First-principles data

A Ga atom (bonded to 5 O at 1.88 to 2.00 Å) in amorphous InGaZnO4 (defect-free, quenched sample 3) was studied in LAK on r²SCAN geometries (remark: such values missed their lab check; a learned potential made the glass), where its gallium-71 quadrupolar coupling C_Q equals -7.2 MHz.